Simulation summary

formula  space group  system  functional  remark  result
GaSc₄InN₆ (gallium scandium indium nitride)  P3m1  -  PET-OMAD-S (machine-learned potential)  -  formation energy from the elements -1.38 eV atom⁻¹
RbLiO (rubidium lithium oxide)  F4̄3m  -  r2SCAN meta-GGA  -  formation energy from the elements -1.00 eV atom⁻¹
ordered Cd₀.₇₅Hg₀.₂₅S  Cmmm  -  HSE06 hybrid DFT  -  formation energy from the elements -0.49 eV atom⁻¹
trigonal potassium hexahydridosilicate  -  -  PET-OMat-S+D3(BJ) (machine-learned potential)  -  V/N 11.7 Å^3/atom
LuZrTi₂P₂ (lutetium zirconium titanium phosphide)  I4mm  -  HSE12s  -  calculated bandgap 0.00 eV
KAlO₃ (potassium aluminum oxide)  P4mm  -  HSE06 hybrid DFT  -  DOS within ~0.2 eV of EF 0.914 states/eV per atom
ordered Sc₀.₅Al₀.₅N  P2/m  -  r2SCAN meta-GGA  -  formation energy from the elements -1.71 eV atom⁻¹
W-Pt compound WPt₃  Pm3̄m  same cell size and shape as WNi₃  GGA-PBEsol  without LO-TO splitting  top zone-centre optical mode 302 cm-1